Calculated properties

Within DFT-r2SCAN, As_Te in monoclinic Mg3Se2Te (Cc) (1 in 8) is found to have a total spin moment m_s of the cell of 1 Bohr magnetons and a maximum local spin moment of 0.417 Bohr magnetons.
A neutral F vacancy (site 5 of 6) in a sheet of MnAs2F12 (45-atom cell) was studied in DFT-PBEsol, where its total spin moment m_s of the cell equals 14 Bohr magnetons and its maximum local spin moment equals 4.297 Bohr magnetons.
V_Nb⁰ in tetragonal ScSi2NbO8 (I-4) (48-atom cell) was studied in DFT-r2SCAN, where its total spin moment m_s of the cell equals 5 Bohr magnetons and its maximum local spin moment equals 0.821 Bohr magnetons.
W substituting for La (site 1 of 2) in cubic La2O3 (Ia-3) (1 in 16) was studied in r2SCAN+rVV10, where its total spin moment m_s of the cell equals 3 Bohr magnetons.